Calculated properties

Formula  Method  Optical absorption per unit volume of a small spherical particle in water between 400 and 700 nm [μm²/μm³]  Optical absorption per unit volume of a small spherical particle in water between 700 and 1350 nm [μm²/μm³]
body-centered cubic silver  r2SCAN  55  0.36